SevenNet-l3i5 (machine-learned potential) gives BaVF6 (R-3m) (remark: without LO-TO splitting) a maximum zone-center phonon frequency (no LO-TO splitting) of 550 1/cm.

r2SCAN gives LaMnO<sub>3</sub> (R-3) (remark: not the ground state) a net spin moment of 0.20 Bohr magnetons per atom.

LDA gives Al8P5Sb3 (Amm2) (remark: doubtful) an electron band mass of 0.33 m0.

HSE06 predicts that Ag2CdGeS2Se2 (Fmm2) has a calculated density of 5.190 g/cm3, a mean nearest-neighbour distance of 2.395 angstrom, an a-axis lattice constant of 8.041 angstrom, a unit cell dimension b of 8.255 angstrom, a c of 12.01 angstrom and an average nearest-neighbor distance at the 4-coordinate Cd site of 2.631 angstrom.

HSE06 gives FeIr8 (I4/mmm) a net spin moment of 0.18 Bohr magnetons per atom.

mBEEF predicts that Nb<sub>2</sub>Se<sub>5</sub> (Pmmn) has a hole effective mass (harmonic mean over directions) of 0.879 m0.

PBEsol predicts that NiAs-type NbS has an electronic density of states near the Fermi level (within about 0.2 eV) of 0.663 states/eV per atom, a ⟨v<sub>F</sub>⟩ of 5.414 10⁵ m/s, a G<sub>VRH</sub> of 110.6 GPa, an E<sub>VRH</sub> of 280.1 GPa, a single-crystal elastic constant C11 of 278.2 GPa and a single-crystal elastic constant C12 of 144.8 GPa.

r2SCAN gives Au<sub>2</sub>CdSiSe<sub>3</sub>Te (Cm) (at a pressure of 0.5 GPa) a G<sub>VRH</sub> of 12.86 GPa, an E<sub>VRH</sub> of 34.11 GPa, a Poisson's ratio (Hill) of 0.326, a longitudinal acoustic velocity (polycrystalline average) of 2.636 km/s and a transverse sound velocity v<sub>t</sub> of the polycrystalline aggregate of 1.339 km/s.

PET-OMat-S (machine-learned potential) gives UAuP<sub>2</sub> (I4/mmm) a V/N of 17.8 Å³ per atom.

LAK gives Ag5F4I (I4/m) (remark: doubtful: it includes the strain energy of another functional's geometry) a formation energy per atom of -1.23 eV/atom.

MACE-MPA-0 (machine-learned potential) predicts that cubic V<sub>3</sub>Si (under +2.25% shear between [110] and [001]) has an E<sub>strained</sub> − E<sub>unstrained</sub> of 1.491 meV/atom and a shear stress of 1.675 GPa.

PBEsol predicts that WRuCo4 (F-43m) has an electronic density of states near the Fermi level (within about 0.2 eV) of 1.723 states/eV per atom, a spin polarization P close to the Fermi level of -39.01 % and a maximum local spin moment of 0.944 Bohr magnetons.